Simulation summary

| Formula | Symmetry | Case | Functional | Remark | Result |
|---|---|---|---|---|---|
| HfTi3C4 | Pm-3m | - | r2SCAN meta-GGA | - | per-axis rms displacement of Hf atoms from equilibrium at 298 K 0.042 Å; per-axis rms displacement of Ti atoms from equilibrium at 298 K 0.052 Å; per-axis rms displacement of C atoms from equilibrium at 298 K 0.058 Å |
| Ba2HfTe2S2 | I4/mmm, No. 139 | - | r2SCAN+rVV10 | - | vibrational Helmholtz energy A_vib at 50 K 23 meV per atom; vibrational Helmholtz energy A_vib at 100 K 16 meV per atom; vibrational Helmholtz energy A_vib at 200 K -11 meV per atom; vibrational Helmholtz energy A_vib at 298 K -49 meV per atom; vibrational Helmholtz energy A_vib at 600 K -211 meV per atom; vibrational Helmholtz energy A_vib at 1000 K -484 meV per atom |
| yttrium titanium oxide (Y2Ti2O7) | P21, No. 4 | - | r2SCAN meta-GGA | - | calculated Eg of the non-polar reference phase 3.49 eV |
| Cu2HgGeTe2S2 | Fmm2, No. 42 | negative charge carriers (e⁻) | r2SCAN + spin-orbit coupling | The undoped crystal's own electrons and holes change the coefficient by 10 μV/K or more up to 10¹⁹ per cm³ at 300 K, up to 10¹⁹ at 600 K and up to 10²⁰ at 900 K, and the second set's often at heavier doping and lower temperature too. Those values hang on the overlap, and on giving electrons and holes the same relaxation time. r2SCAN can close a real gap. HSE06 gives these bands a gap of 0.40 eV | maximum PF/τ at 300 K 1.9 ×10¹⁰ W/(m K² s); maximum PF/τ at 600 K 6.9 ×10¹⁰ W/(m K² s); maximum PF/τ at 900 K 14 ×10¹⁰ W/(m K² s) |